Calculated properties

Neutral interstitial C (C<sub>i</sub>) in iron digermanide in No. 136 (24-atom supercell) was studied in DFT (PBEsol), where its largest displacement magnitude among host-lattice atoms equals 0.528 angstrom.
Within MACE-MPA-0 (machine-learned potential), the (100) surface of HoCuS2 in Pnma (6.7 Å film) (remark: not the ground state) is found to have a surface energy per unit area of 0.50 J/m2.
Within HISS, IrRh<sub>2</sub>Ta<sub>3</sub> (101) in No. 123 (slab thickness = 11.0 Å) is found to have a calculated band gap of 0.00 eV.
AsScSr (100) in No. 129 (slab thickness = 6.4 Å) was studied in MS-B86bl, where its near-Fermi-level density of states (DOS, window half-width ≈ 0.2 eV) equals 0.741 states/eV per atom.
Within revPBE0, Fe incorporated on the Si sublattice (Fe<sub>Si</sub>) in CdCu<sub>2</sub>S<sub>4</sub>Si in No. 31 (1 out of 4) is found to have a total magnetization of the cell of 4 Bohr magnetons and a max. atomic spin moment m<sub>s</sub> of 3.782 Bohr magnetons.
Cd7S4Se3 in R3 was studied in HSE06 hybrid DFT, where its calculated widest DOS gap near the Fermi level E<sub>F</sub> equals 0.715 eV and its calculated HOMO-LUMO gap equals 0.715 eV.
Within optB88-vdW, NbRhSi in No. 62 is found to have a near-Fermi-level density of states (DOS, window half-width ≈ 0.4 eV) of 0.433 states/eV per atom.
A neutral vacant N site (Va<sub>N</sub>) (site 1 of 4) in C<sub>2</sub>N<sub>4</sub>NbTi<sub>5</sub> in No. 156 (48-atom supercell, referenced to the pure elements) was studied in PET-OMAD-S (machine-learned potential), where its defect formation enthalpy ΔH<sub>f</sub> equals 2.26 eV.
Au incorporated on the Zn sublattice (Au<sub>Zn</sub>) in Cu<sub>2</sub>GeSTe<sub>3</sub>Zn in No. 8 (1 out of 4) was studied in r2SCAN meta-GGA, where its near-Fermi-level density of states (DOS, window half-width ≈ 0.4 eV) equals 0.249 states/eV per atom.
Cd<sub>5</sub>HgSe<sub>6</sub> in No. 157 was studied in HSE06 hybrid DFT, where its calculated band gap equals 1.26 eV.
BiInSn (110) in No. 216 (slab thickness = 12.9 Å) was studied in r2SCAN meta-GGA, where its average nearest-neighbor distance ⟨d<sub>NN</sub>⟩ equals 3.140 angstrom, its extent of the slab's atomic coordinates along the surface normal equals 10.79 angstrom and its closest atom–atom distance equals 3.097 angstrom.
Within mBEEF, Ag<sub>3</sub>Al<sub>4</sub>AuSr<sub>2</sub> in No. 21 is found to have a near-Fermi-level density of states (DOS, window half-width ≈ 0.4 eV) of 0.459 states/eV per atom.
Within r2SCAN meta-GGA, Ni2GeO4 in I41/amd is found to have a calculated widest DOS gap near the Fermi level E<sub>F</sub> of 2.157 eV and a calculated HOMO-LUMO gap of 2.157 eV.
Mo incorporated on the W sublattice (Mo<sub>W</sub>) in C<sub>3</sub>W<sub>2</sub>Zr<sub>2</sub> in No. 166 (1 out of 8) was studied in r2SCAN meta-GGA, where its near-Fermi-level density of states (DOS, window half-width ≈ 0.4 eV) equals 0.302 states/eV per atom.
Hf<sub>3</sub>In<sub>2</sub>Ti<sub>3</sub> in No. 25 was studied in r2SCAN meta-GGA, where its near-Fermi-level density of states (DOS, window half-width ≈ 0.4 eV) equals 0.872 states/eV per atom.
Within SOGGA, neutral Sn on the Si site (Sn<sub>Si</sub>) (site 2 of 9) in Ge<sub>6</sub>Si<sub>9</sub>Sn in No. 6 (32-atom supercell, referenced to the pure elements) (remark: doubtful: it includes the strain energy of another functional's geometry) is found to have a defect formation enthalpy ΔH<sub>f</sub> of 0.38 eV.
Within DFT (PBEsol), Ag<sub>5</sub>Au<sub>4</sub> (110) in No. 139 (slab thickness = 6.1 Å) (remark: doubtful: the k-mesh, or the interpolation on it, may be too coarse) is found to have a workfunction of 4.81 eV.
Within MGGAC, CdPPt<sub>5</sub> in No. 123 is found to have a near-Fermi-level density of states (DOS, window half-width ≈ 0.4 eV) of 0.392 states/eV per atom.
Within SCAN+rVV10, Al<sub>3</sub>Cd<sub>2</sub>InO<sub>8</sub> in No. 166 is found to have an average electron effective mass of 0.29 m_e.
CoGa<sub>2</sub> in No. 123 was studied in DFT-LDA (remark: doubtful: it includes the strain energy of another functional's geometry), where its formation energy per atom equals -0.31 eV per atom.
Within optB86b-vdW, Hf incorporated on the Ta sublattice (Hf<sub>Ta</sub>) (site 1 of 2) in Nb<sub>8</sub>Ta<sub>3</sub> in No. 12 (16.7% Hf substitution) is found to have a near-Fermi-level density of states (DOS, window half-width ≈ 0.4 eV) of 1.429 states/eV per atom.
Within HSE06 hybrid DFT, Cs incorporated on the K sublattice (Cs<sub>K</sub>) in H<sub>6</sub>HfK<sub>2</sub> in No. 189 (1 out of 12) is found to have a substitution energy of 0.58 eV.
CTaZr (110) in No. 12 (slab thickness = 6.1 Å) was studied in HSE06 hybrid DFT, where its workfunction equals 2.90 eV.
Within r2SCAN meta-GGA, a (110) film of FeGeMn<sub>2</sub> (~8 Å thick, outermost Mn replaced by Re) is found to have a near-Fermi-level density of states (DOS, window half-width ≈ 0.2 eV) of 0.742 states/eV per atom, a spin polarization P close to the Fermi level of -9.45 % and a max. atomic spin moment m<sub>s</sub> of 2.505 Bohr magnetons.